Calculated properties

Calculations on La8Bi2Sb3AsTe2 (space group P-1) with r²SCAN yield a mean distance from Sb to its 6 nearest neighbours of 3.255 Å.

Calculations on Sc10Sb5As3Se2 (space group Pm) with r²SCAN yield a mean distance from Sb to its 6 nearest neighbours of 2.885 Å and a mean distance from As to its 6 nearest neighbours of 2.781 Å.